In₂ZnSe₂S₂ (space group Cmm2) by HSE06 => m_e* 0.18 m_e
GaF3 (space group R-3m) by LDA => m_e* 0.38 m_e
AlNaP₂Se₆ (space group C2) by LDA => m_e* 0.27 m_e
Sb₂STe₂ (space group Pm), 2D form, N = 2 layers by rVV10 => m_e* 0.11 m_e
Cd₅ZnSe₃Te₂S (space group Pm) by r2SCAN => m_e* 0.10 m_e
ordered NaSe₀.₂₅S₀.₇₅ (space group P3m1) by PBEsol => m_e* 0.42 m_e
ordered In₀.₁₂₅Ga₀.₁₂₅Al₀.₇₅P₀.₅As₀.₅ (space group Imm2) by r2SCAN => m_e* 0.31 m_e
Sc6AlN7 (space group C2/m) by r²SCAN+D3(BJ) (remark: doubtful) => m_e* 0.28 m_e
TiSiO₄ (space group I4₁md) by AM05 => m_e* 1.91 m_e
Cu₂GeSSe₂ (space group Cmc2₁) by r²SCAN+rVV10 => m_e* 0.07 m_e
AlGaSSe2 (space group Cc) by PBEsol (remark: doubtful: it relaxed to a cell whose proportions differ from the given one's by over 8%) => m_e* 0.19 m_e
RbCl₂F (space group P4/mmm) by WC => m_e* 0.45 m_e
MoWTa₂O₁₁ (space group R3m) by TPSS => m_e* 0.70 m_e
Bi₃Sb₅O₄S₈ (space group Imm2) by r²SCAN+D3(BJ) (remark: doubtful: the gap is so narrow that the bands may be inverted) => m_e* 0.26 m_e
Zn₃SnS₄ (space group P4̄3m) by N12 => m_e* 0.38 m_e
ordered Ga₀.₅Al₀.₂₅In₀.₂₅Se₀.₅S₀.₅ (space group Cm) by r²SCAN+D3(BJ) => m_e* 0.18 m_e